Calculated properties

* reaction Ru(dmbd)(CO)2* → Ru(dmbd)(CO)* + CO* on Ru(10-15), dmbd: 2,3-dimethylbutadiene: harmonic transition-state theory on optB88-vdW//rev-vdW-DF2 (remark: the same calculation in rev-vdW-DF2 missed its lab check on barriers; the barrier may be far too high, as the path may not begin at the reactant's lowest pose; the path may not begin at the reactant's pose) log10 of the reverse rate coefficient in s⁻¹ per surface site at 300 °C, for unit coverages of the reacting species 8.7
* *CH3C(CH3)N → *CH3C(CH2)N + *H on Al3Ta(110) (Al-terminated): RPBE//rev-vdW-DF2 ETS − EIS, with the adsorbed reactant as initial state 1.47 eV
* the coincidence interface of Cu(001) with TiN(001), matched at 13:9 surface cells, rotated by 33.7°, TiN strained by 1.5% and 1.5%: r2SCAN (remark: not checked against measurements; an idealized interface) W_sep, cleavage plane in Cu behind its interfacial layer 2.85 J/m2
* Al0.75Sc0.25N (wurtzite), In content 4.17% of cation sites, fully relaxed Al34Sc12In2N48 supercell, one special quasi-random structure: r2SCAN+rVV10 (remark: this method missed its lab check) ε∞ (E ⊥ c) 4.88, ε∞ (E ∥ c) 5.10
* oxygen vacancy in 3:1:1 amorphous In-Ga-Zn oxide (In:Ga:Zn cation ratio), Δμ = 0 relative to ½O2, EF = CBM, sample 4 with 168 atoms: HSE06 (relaxed in HSE06) (remark: a learned potential made the glass; not checked against measurements) formation energy of the energetically most favourable site, charge +2 1.87 eV, formation energy of the energetically most favourable site, charge 0 2.37 eV
* originally adsorbate-free Ge(100) with buckled dimer rows in p(2×2) order, with 6.3 F nm⁻² added by adsorption, reaction HF(g) → F(surface) + 1/2 H2(g), 1.28 nm^2 surface supercell: r2SCAN+rVV10 (remark: this method missed its lab check on metals) ΔEr averaged over coverage from 0 to this value -0.94 eV
* Mn single atom on defective free-standing 1H-MoSe2 monolayer with a seven-atom vacancy (1 Mo + its 6 Se neighbours): RPBE on r2SCAN+rVV10 geometries (remark: not checked against measurements; the empty opening is metastable; a trap on the path costs more to leave; leaving the opening costs more) through-plane migration barrier across the sheet from the landing site 0.09 eV
* electron-impact dissociative attachment of SrF2 gas forming SrF and F⁻: PBE0-D3(BJ)//ωB97X-D3(BJ) (remark: not checked against measurements) minimum energy thermochemically required for the reaction at 0 K 2.50 eV
* indium-doped Si3Ge (P-4m2) containing 2.5×10²⁰ cm⁻³ of substitutional In_Ge (2.08% of that sublattice), long-range-ordered alloy, regularly spaced neutral dopants, constrained to the pristine r2SCAN cell: r2SCAN (remark: not checked against measurements) Δ(EV − EF) due to SOC for the undoped host with rigid bands at the same hole concentration p 0.035 eV
* antipolar orthorhombic (Pbca) HfO2 with Ti on 3.12% of the cation sites, stress-free, one quasi-random Hf31TiO64 cell: LDA (remark: not checked against measurements) energy relative to the polar orthorhombic Pca2_1 phase -18.1 meV per formula unit
* Al3Hf (I4/mmm), Hf vacancy, D022 structure: r2SCAN + dilute-defect thermodynamics (remark: this method missed its lab check on diffusion in compounds) apparent defect formation energy at 300 °C, stoichiometric composition 2.19 eV, apparent defect formation energy at 300 °C, 0.2 at.% excess Al 0.45 eV, apparent defect formation energy at 300 °C, 0.2 at.% excess Hf 2.91 eV
* gas-phase dissociative electron attachment e⁻ + Fe(allyl) → Fe⁻ + allyl: B2GP-PLYP-D3(BJ)//ωB97X-D3(BJ) (remark: not checked against measurements; a ground state's spin is unsure) minimum energy thermochemically required for the reaction at 0 K 1.05 eV
* amorphous Si3N4 with 4.3×10¹⁴ cm⁻² NH2 and 4.3×10¹⁴ cm⁻² NH, reaction NH2* + benzaldehyde → N=C7H6* + H2O, A = 1.16 nm², P = 10 Pa: transition-state theory on HSE06-D3(BJ)//r2SCAN+rVV10 (remark: r2SCAN+rVV10 missed its lab check on sticking probabilities; its edge-sharing tetrahedra may be unusually reactive; one patch of a glass that a learned potential made; the saddle may be that of another motion; the slab has a lower form; with estimated vibrations) log10[k(250 °C)/s⁻¹] for the adsorbed precursor state reacting -6.2
* α-GaN, Ti_i defect, charge +1, spin 3/2, about C3v symmetry, nucleus: Ti with 6 N at 2.18 to 2.38 Å and 6 Ga at 2.34 to 2.56 Å, part of the defect and with the most spin: r2SCAN on HSE06 geometries (remark: the ground state is unsure) Voronoi atomic spin population ρ 1.831 electrons
* gaseous TaClBr2, name: dibromochlorotantalum: ωB97M-V//ωB97X-D3(BJ) (remark: not checked against measurements) first VDE of the corresponding monoanion 1.88 eV
* reaction MoO2(acac)2* + H* → MoO2(acac)* + Hacac* on Mo(110), Hacac: acetylacetone (enol), acac: acetylacetonate: r2SCAN+rVV10//rev-vdW-DF2 (remark: the same calculation in rev-vdW-DF2 missed its lab check; the saddle is only one stage's, and another may be higher; DFT didn't follow the whole path) activation barrier from reactants adsorbed at infinite separation 1.86 eV